{"compound": "Y2O2Te", "space_group": "I4/mmm", "method": "DFT-r2SCAN", "bulk modulus B [GPa]": 86}
{"compound": "Ga7AlO12", "space_group": "P-1", "method": "DFT-r2SCAN", "bulk modulus B [GPa]": 185}
{"compound": "G-phase Nb6Co16Si7", "method": "DFT-r2SCAN", "bulk modulus B [GPa]": 229}
{"compound": "Hf4SiN3", "space_group": "P63/mmc", "method": "DFT-PBEsol", "bulk modulus B [GPa]": 227}
{"compound": "Ba2Te3", "space_group": "I41md", "method": "DFT-r2SCAN", "bulk modulus B [GPa]": 27}
{"compound": "ZnPdF6", "space_group": "R-3", "method": "r²SCAN+rVV10", "bulk modulus B [GPa]": 52}
{"compound": "Sc2TaCo3", "space_group": "P-3m1", "method": "r²SCAN+rVV10", "bulk modulus B [GPa]": 145}
{"compound": "ZnSc6S4", "space_group": "C2/m", "method": "DFT-r2SCAN", "bulk modulus B [GPa]": 84}
{"compound": "Y2SiSe", "space_group": "Cmcm", "method": "DFT-r2SCAN", "bulk modulus B [GPa]": 84}
{"compound": "BaZn(CO3)F2", "space_group": "P63/m", "method": "DFT-r2SCAN", "bulk modulus B [GPa]": 70}
{"compound": "(CH8N5)(C4N5)", "space_group": "P21", "method": "DFT-r2SCAN", "bulk modulus B [GPa]": 11}
{"compound": "SrV2(PO4)2F2", "space_group": "P1", "method": "r²SCAN+U", "bulk modulus B [GPa]": 77}